DFT results

[r2SCAN meta-GGA] ordered Mg0.75Cd0.25O (Cm): E_form = -2.4 eV/atom